Simulation summary

vacuum-separated ZrO2 (010) slab containing 8 cation planes and constructed from the non-centrosymmetric orthorhombic structure (space group Pca2_1), polarization along c, H2O adsorbed on both sides, 2 per side per 27 Å² surface cell by HSE06 on r²SCAN+rVV10 geometries (remark: not checked against measurements; sensitive to the arrangement of H; the k-mesh can miss a band edge) → electron affinity measured from the bulk E_C to the mean of the two surface vacuum levels 2.46 eV